First-principles data

compound & symmetry & system & theory & remark & result \\
\hline
hexagonal CmCl$_3$ & P6$_3$/m & +3.6% shear strain between [11-20] and [1-100] & r2SCANh & - & maximum local spin moment 6.558 μB \\
hexagonal RbLuTe$_2$ & P6$_3$/mmc & - & MACE-MPA-0 (machine-learned potential) & - & mean atomic volume 36.8 Å³/atom \\
tetragonal Pd$_2$Ge & P4/nmm & -1.2% biaxial strain in the (001) plane & PET-MAD-S 1.6 (machine-learned potential) & - & energy difference ΔE with respect to the unstrained lattice 3.312 meV atom⁻¹; mean in-plane stress (negative in compression) -2.916 GPa \\
Pb3C & Cmme & - & OFR2 & doubtful: it includes the strain energy of another functional's geometry & E$_f$ 0.82 eV/atom \\
orthorhombic ZrNiSi & Pnma & - & DFT (r2SCAN) & doubtful: the average over energy may be far from the value at the Fermi level itself, and can even change the other way & density of states within about 0.4 eV of the Fermi energy 0.427 states/eV per atom \\
trigonal Ta$_2$TiGe$_3$C$_6$ & P3m1 & on the lattice of Ta2TiSi3C6 & DFT (r2SCAN) & - & density of states within about 0.4 eV of the Fermi energy 0.281 states/eV per atom \\
orthorhombic PtPd$_2$Al & Fmmm & +2% uniaxial strain along [100] & MACE-MPA-0 (machine-learned potential) & - & energy difference ΔE with respect to the unstrained lattice 1.307 meV atom⁻¹; applied uniaxial stress (σ > 0 for tension) 1.372 GPa \\
tetragonal FrLiHgS$_2$ & I$\bar{4}$m2 & - & DFT-PBEsol & - & electron band mass 0.16 mₑ \\
monoclinic K$_3$Ba$_6$SbAs$_2$O$_3$ & C2/m & - & M06-SX & - & calculated E$_g$ (direct) 0.995 eV \\
orthorhombic YPd$_2$Zn & Pmma & on the lattice of YNi2Zn & DFT (r2SCAN) & - & mean nearest-neighbour (NN) spacing 2.480 Å; avg. 1NN shell distance (Pd site) 2.686 Å \\
orthorhombic InMoN$_2$ & Pmm2 & - & DFT-PBEsol & - & E$_f$ 0.07 eV/atom \\
trigonal Pt$_2$In$_3$ & P$\bar{3}$m1 & -3% uniaxial strain along [0001] & WC & - & density of states within about 0.2 eV of the Fermi energy 0.248 states/eV per atom \\